{"compound": "Sc4AuGa3", "space_group": "P4/mmm", "method": "BEEF-vdW", "density of states within about 0.2 eV of the Fermi level [states/eV per atom]": 0.732}